Computed values

Mo(110), with half a layer of O in threefold hollows (2×1), surface Mo atom (bonded to 2 O and 10 Mo, and to N of the adsorbate; 1.0 Å below the adsorbate-free surface's top heavy atom) beside reacted Hf(NEtMe)4 (split into C9H24HfN3 (on Mo and O) and C3H8N (on Mo)), coverage 0.55 per nm² / r2SCAN+rVV10 (remark: other products may be lower) / shortest Mo–O bond 2.08 Å / longest Mo-O bond distance 2.09 Å / minimum Mo–Mo bond length 2.56 Å / maximum Mo–Mo bond length 3.28 Å / Mo–N(ads) bond length 2.21 Å